AcAlO3 [No. 221], compare: mixture
functional: GGA-PBE
DFT-PBE atomic volume: 11.74 A^3/atom
formation energy ΔE_f at the Perdew–Burke–Ernzerhof level: -3.246 eV per atom

Mg-doped CuGaSe2 (10^19 cm⁻³) grown at 950 °C with an anion share of 1 and a Cu share of 0.27
functional: HSE (33% exact exchange) defect energies with mass action
log10 hole carrier concentration (cm-3): 19.74
dopant chemical potential relative to saturation: -0.639 eV

TlYTe2 [No. 164]
functional: r2SCAN+rVV10
V/N: 34.7 A^3/atom

Zn-doped GaP (8×10¹⁶ cm⁻³) under +0.6% strain
functional: VASP (PBEsol)
impurity binding energy: 49.1 meV
root-mean-square radius: 2.31 nm
temperature of free-carrier freeze-out: 169 K

sodium hexachloropalladate [No. 14]
functional: HSE06+D3
V/N: 21.9 A^3/atom

PtSnSb [No. 10]
functional: r²SCAN
magnetic moment per atom: 0.00 μB per atom

BaSi7N10 [No. 7]
functional: r²SCAN
ε_∞ (r2SCAN): 4.08

A-type Eu2O3 [P-3m1]
functional: r²SCAN
elongation of the Wulff shape: 1
flatness of the Wulff construction: 1.17
weighted surface energy γ̄ (Wulff shape): 0.91 J m-2
E_form (5 nm NP): -2.998 eV per atom